| crystal | space group | method | mean atomic volume [Å^3/atom] |
|---|---|---|---|
| Li₂HgGeTe₄ | I-42m | r²SCAN | 31.2 |
| Zn₃GaAl₄ | R-3m | r²SCAN | 15.6 |